First-principles data

Crystal, System, Theory, Remark, ⁷¹Ga QCC (C_Q) [MHz], EFG tensor asymmetry
am-InGaZnO₄, "Ga atom (bonded to 4 O; 3.85 Å from the defect) at interstitial H (charge -1; as a hydroxyl; nearest metals In at 2.6 Å, Zn at 2.6 Å, Ga at 2.7 Å, Ga at 2.8 Å and In at 3.0 Å)", DFT (r2SCAN), "such values missed their lab check; a learned potential made the glass; metals trap two of the electrons, and in HSE06 such forms are almost never as stable as charge +1; includes a lasting rearrangement of the glass", 17.4, 0.84